Simulation summary

amorphous InGaZnO₄ with 6.9 OH groups/nm², surface Ga atom (bonded to 4 O, and to O of the adsorbate; 2.4 Å below the adsorbate-free surface's top heavy atom) beside reacted hexafluoroacetylacetone (enol) (split into C5HF6O2 (on Ga) and H (on O)), at a coverage of 0.86/nm² by r2SCAN ΔSCF on r2SCAN+rVV10 geometries (remark: its lab check passed, but had no case like this; one small patch, and a learned potential made the glass; the surface is metastable, as it has a lower form; other products may be lower) → Ga 2p3/2 CLS relative to the substrate component 0.64 eV, Ga 2p3/2 CLS in the initial-state approximation, relative to the substrate peak 0.45 eV, Ga 2p3/2 XPS shift due to final-state effects, measured from the substrate's own peak 0.19 eV
structural model 2 of SiO₂ on (001)-oriented Si, O atom (bonded to 3 Si at 1.77 to 1.80 Å; 1.8 Å from the defect's centre; 0.1 Å into the amorphous SiO2 from the interface) at a Si dangling bond (backed by three O) (charge +1; 1.5 Å into the amorphous SiO2 from the interface) in a stack by r2SCAN ΔSCF on HSE06 geometries (remark: atoms' shifts narrowly missed their lab check; one small model of the interface) → change in the same atom's O 1s binding energy on introducing the defect 2.38 eV
Ta at the (10-13)[1-210] symmetric tilt grain boundary in hcp Ru, one solute atom per 0.67 nm² by PBEsol (remark: the same calculation in r2SCAN missed its lab check) → segregation energy at the preferred site with respect to the substitutional position in bulk Ru (negative = exothermic) -0.61 eV
ion-pair production in the gas phase (e + Rh(SiH₃)(CO)₄ → CO⁺ + Rh(SiH₃)(CO)₃⁻ + e) by ωB97M-V//ωB97X-D3(BJ) (remark: not checked against measurements) → thermodynamic threshold (T = 0 K) 13.40 eV
Yb-doped layered hexagonal GaN (4.17% of cation sites, layers held flat), zero pressure, one Ga₄₆Yb₂N₄₈ SQS by PBEsol (remark: not checked against measurements) → energy relative to the wurtzite-type (B4) structure 431.8 meV per formula unit
SiClI₂(ads) → SiClI(ads) + I(ads) on Si-terminated RhSi(011) (MnP type, axes b < a < c) by harmonic transition-state theory on r2SCAN+rVV10//rev-vdW-DF2 (remark: the same calculation in rev-vdW-DF2 missed its lab check on barriers; no saddle, as the path falls straight to the products; a reactant or product has no intact minimum) → base-10 logarithm of the per-site reverse rate constant in s⁻¹ at 300 °C and unit coverages 7.2
NaAlSi [P4/nmm, tetragonal], after r2SCAN structural relaxation by HSE06 + Boltzmann transport with a constant mean free path (remark: the same calculation in r2SCAN missed its lab check; a component's sign depends on the scattering that is assumed; so anisotropic that a polycrystal's value can lie far from the mean) → ordinary Hall coefficient R0 at 295 K in a weak field parallel to a (negative for electron-like carriers) 302 ×10⁻¹⁰ m³/C, ordinary part of the weak-field Hall coefficient at 295 K for H//c (RH < 0 if electron-like) -7.27 ×10⁻¹⁰ m³/C, ordinary RH at 295 K (low-field limit, directional average, negative if electron-like) 199 ×10⁻¹⁰ m³/C
Rh [Fm-3m, cubic], freestanding 1.76 nm thick membrane with (111) surface orientation, made, 8 layers of atoms, upper face decorated with ordered oxygen adatoms (8 nm⁻²), J ∥ [1-21], T = 300 K by r2SCAN (remark: not checked against measurements; magnetic here, unlike the bulk, perhaps spuriously; functionals differ widely on its moments; for the clean film: the relaxation wasn't fully converged; for the clean film: its moments are unsure) → ballistic conductance relative to the clean film along the same crystal direction 0.879
isolated neutral Ti–Zn atom pair, lowest electronic state found, classical scattering, repulsive part of the potential, Zn projectile on a stationary Ti target, lab-frame energy by scalar-relativistic r2SCAN (remark: not checked against measurements) → nuclear stopping cross section per target atom at a projectile energy of 237 eV 396 eV Å², nuclear stopping cross section per target atom at a projectile energy of 710 eV 703 eV Å², nuclear stopping cross section per target atom at a projectile energy of 2366 eV 1220 eV Å², nuclear stopping cross section per target atom at a projectile energy of 7098 eV 1880 eV Å²
gaseous La(OMe)2, name: dimethoxolanthanum by CCSD(T)//ωB97X-D3(BJ) (remark: not checked against measurements) → first vertical ionization energy 4.96 eV, IE_ad 4.79 eV, electron affinity (vertical) 0.78 eV, EA_ad 0.79 eV, negative-ion vertical detachment energy 0.86 eV
zinc-blende Si₀.₅Ge₀.₅, phosphorus-vacancy pair (P_Ge–v_Si), chemically ordered alloy, defect charge +1 by r2SCAN (remark: such values missed their lab check; one k-point can split like atoms by about 0.3 eV; the frozen core may make Si's shifts 10 to 20% too large) → mean Si 2p BE shift vs. defect-free bulk in the initial-state approximation (2 atoms 3.0 Å from the defect centre, lower-valued of 2 groups at this distance) 0.42 eV, initial-state ΔEB(Si 2p) w.r.t. perfect crystal (one atom at r = 3.0 Å from defect center, higher-valued of 2 site types at this r) 0.45 eV, mean Si 2p BE shift vs. defect-free bulk in the initial-state approximation (3 atoms 4.0 Å from the defect centre, lower-valued of 2 groups at this distance) 0.25 eV, initial-state ΔEB(Si 2p) w.r.t. perfect crystal (one atom at r = 4.0 Å from defect center, higher-valued of 2 site types at this r) 0.28 eV
monoclinic HfO2 [P21/c], interstitial Fe, charge -1, spin 1/2, about C1 symmetry, nucleus: Fe with 4 O at 1.95 to 2.20 Å and 5 Hf at 2.55 to 2.74 Å, part of the defect and with the most spin by DD-PBE0 on HSE06 geometries → spin density integrated over the atom's Voronoi cell 1.535 electrons
TiO₂ in the anatase structure with Ti-site substitution of 4 Sn per 8 f.u., single SQS, zero stress, space group P2221, ideal anatase axes with a ≤ b by r2SCAN+rVV10 (remark: not checked against measurements) → cell length a 3.867 Å, b 3.867 Å, c 10.014 Å, V/Z 37.45 Å³
rearranged form of bare C54-TiSi2(001), after adsorbing 0.6 Cl per nm², removal of one surface atom as Ti(g), 1.57 nm² cell by RPBE//r2SCAN+rVV10 (remark: not checked against measurements; a rebuilt layer, which a real surface needn't reach; an upper bound) → removal energy at the easiest site found, with any ligands taken from the surface 6.46 eV
amorphous indium gallium zinc oxide with an atomic ratio of In:Ga:Zn = 2:1:2, Ga atom (bonded to 4 O; 3.43 Å from the defect) at an O vacancy holding one H (charge +1; as H on metal; the missing O was bonded to 3 In and 1 Ga; nearest metals Ga at 1.8 Å, In at 2.4 Å, In at 2.5 Å, In at 2.5 Å and Ga at 3.6 Å) by HSE06 on r2SCAN geometries (remark: such values missed their lab check; a learned potential made the glass) → ⁷¹Ga quadrupole coupling C_Q (eQV_zz/h) 25.6 MHz
single Sc vacancy at the mixed Sc/Si-terminated ScSi(001) surface (CrB type), without surface reconstruction by PBEsol + transition-state theory with r2SCAN vibrations (remark: the same calculation in r2SCAN missed its lab check on pure metals' adatoms; a lower path may exist) → decimal logarithm of the defect diffusivity in cm²/s for surface migration across [100] at 300 °C -25.7, log10 [δ_sD_s (cm³/s)] across [100], 100 °C, stoichiometric compound -62.6, log10 [δ_sD_s (cm³/s)] across [100], 300 °C, stoichiometric compound -43.8, log10 [δ_sD_s (cm³/s)] across [100], 400 °C, stoichiometric compound -38.6
amorphous In-Zn oxide (In:Zn = 1:1), Zn atom (bonded to 5 O at 1.97 to 2.37 Å), defect-free, quenched sample 4 by LAK on r2SCAN geometries (remark: such values missed their lab check; a learned potential made the glass) → ⁶⁷Zn C_Q 13.4 MHz
(2×1)-reconstructed Si(100) surface with each dimer atom capped by a single Cl, etch step (*Si)2(*SiCl)SiCl + H2O(g) → (*Si)2SiCl(OH) + *SiHCl (H2O breaking the Si-Si dimer bond), simulation cell of 1.18 nm² by r2SCAN+rVV10 (remark: not checked against measurements) → binding energy of the reactant to the surface (negative if bound) -0.17 eV, E(product) − E(separated reactants) -0.28 eV
gaseous Et2S, name: diethyl sulfide by CCSD(T)//ωB97X-D3(BJ) → first vertical ionization energy 8.51 eV, IE_ad 8.38 eV
α-cristobalite SiO2(101) with 4.9 single silanols per nm², reaction O-WF5* + NH3 → O-WF4(NH2)* + HF (co-reactant's ligand exchange; following O-H* + WF6 → O-WF5* + HF; the grafted W is bonded to one O of the surface), 1.63 nm² cell by transition-state theory on RPBE//r2SCAN+rVV10 (remark: r2SCAN+rVV10 missed its lab check on barriers; a higher saddle may lie on the way; a lower path may exist; the products lie above the transition state) → log10 of the number of barrier crossings per second per free site from the gas at 1 Torr, 100 °C -11.5, log10 of the number of barrier crossings per second per free site from the gas at 1 Torr, 200 °C -8.9, log10 of the number of barrier crossings per second per free site from the gas at 1 Torr, 300 °C -7.2, log10 of the number of barrier crossings per second per free site from the gas at 1 Torr, 400 °C -5.9
C₂H₂* → CHC* + H* on the Si-terminated NiSi₂(111) surface by rev-vdW-DF2 (remark: this method missed its lab check) → intrinsic activation energy of the surface step, from the adsorbed reactant 1.55 eV, transition-state energy referenced to the vapour-phase reactant -0.36 eV
reaction MoCp(NO)* → Mo(Cp)* + NO* on Mo(110) by harmonic transition-state theory on rev-vdW-DF2 (remark: this method missed its lab check on barriers; only an estimate, as no saddle converged) → base-10 logarithm of the forward reaction rate constant in s⁻¹ at 200 °C 2.6, base-10 logarithm of the forward reaction rate constant in s⁻¹ at 300 °C 4.5, base-10 logarithm of the forward reaction rate constant in s⁻¹ at 400 °C 5.8, base-10 logarithm of the per-site reverse rate constant in s⁻¹ at 300 °C and unit coverages 5.5
near-interfacial V_O in an amorphous HfO₂/InGa₃Zn₂O₈ bilayer, both layers amorphous, d_int = 0.1 Å (in a-HfO₂, from interface #2) by TASK (remark: one site in one model; a metastable level in HSE06; the same calculation in HSE06 missed its lab check) → thermodynamic charge-state transition energy (+1/0) measured from the valence band top of amorphous InGa₃Zn₂O₈ 1.93 eV
amorphous InGaO_x (In/Ga = 1/5), O atom (neighbours Ga at 1.81 Å (which has 4 O), Ga at 1.85 Å (4 O), Ga at 1.97 Å (5 O)), quenched sample no. 1, free of defects by LAK ΔSCF on r2SCAN geometries (remark: not checked against measurements; a learned potential made the glass) → XPS chemical shift ΔEb of the O 1s level relative to its mean in the defect-free film 0.32 eV